{"formula": "Zn5Cu6Ge", "sg": "P2/m", "case": "neutral copper monovacancy (V_Cu) (next to 4 Cu, 1 Ge and 7 Zn), pure-element reservoirs, 24-atom supercell", "xc": "MACE-MPA-0 (machine-learned potential)", "formation energy [eV]": 0.43}
{"formula": "Pd3YMg2", "sg": "P4/mmm", "case": "substitutional calcium on the yttrium site (Ca_Y), 1-in-4 replacement", "xc": "r²SCAN+D3(BJ)-ATM+SOC", "density of states within about 0.4 eV of the Fermi level [states/eV per atom]": 0.383}
{"formula": "(100) V8N surface", "sg": "P42/mnm", "case": "17.2 Å slab", "xc": "HISS", "work function [eV]": 4.81}
{"formula": "(110) ordered Cs0.8K0.2Au surface", "sg": "P4/mmm", "case": "11.7 Å slab", "xc": "hybrid DFT (HSE06)", "ionization energy [eV]": 3.25}
{"formula": "(11-20) LaCaPTe surface", "sg": "R3m", "case": "10.8 Å slab", "xc": "DFT (LDA)", "ionization energy [eV]": 4.04}
{"formula": "(010) Al2GaP2Sb surface", "sg": "Cm", "case": "4.0 Å slab", "xc": "DFT (PBEsol)", "ionization energy [eV]": 5.56}
{"formula": "Ni8P", "sg": "I4/mmm", "case": "(100) surface, 10.9 Å film", "xc": "hybrid DFT (HSE06)", "remark": "doubtful: the cells may be in different spin or electronic states, so their differences needn't come from the stated change", "magnetic moment [μB per atom]": 0.71}
{"formula": "BaRh2In", "sg": "R-3m", "case": "(10-10) surface, 5.3 Å film", "xc": "DFT (PBEsol)", "surface energy [J/m²]": 0.82}
{"formula": "TaWSe3Te", "sg": "Imm2", "case": "neutral Cu interstitial, 24-atom cell, from the pure elements", "xc": "r²SCAN+rVV10", "formation energy [eV]": 0.00}
{"formula": "TaCoCuAl", "sg": "F-43m", "case": "(110) surface, 4.2 Å film", "xc": "DFT (r2SCAN)", "ionization energy [eV]": 4.64}
{"formula": "US2O9", "sg": "P-1", "case": "substitutional nitrogen on the oxygen site (N_O) (site 1 of 9), 1-in-18 replacement", "xc": "DFT (PBEsol)", "lattice constant a [Å]": 6.611, "lattice constant b [Å]": 6.918, "lattice constant c [Å]": 8.147, "mean distance from the doped site to its nearest neighbour [Å]": 1.526, "change in volume per atom [%]": 1.260}
{"formula": "MgI2 (magnesium iodide)", "sg": "R-3m", "case": "two-dimensional crystal, 1L", "xc": "rVV10", "electron affinity [eV]": 3.00}